compound & functional & breaking Si-I bond distance at the TS [angstrom] & imaginary frequency of the transition state (magnitude, rigid slab) [cm-1] & net Bader charge on the adsorbate in the activated complex [e] & zero-point energy correction to the forward activation energy [eV] \\
\hline
the reaction SiBr2I2* → SiBr2I* + I* on Si-terminated ZrSi2(021) (axes c < a < b) & rev-vdW-DF2 & 2.82 & 14 & -0.39 & -0.01 \\